Computed values

With DFT-LDA, we obtain for orthorhombic ordered Zr0.5Ti1.5N2O [Amm2] a mixing enthalpy with respect to I4/mmm Zr2N2O and I4/mmm Ti2N2O of 24.07 meV per atom.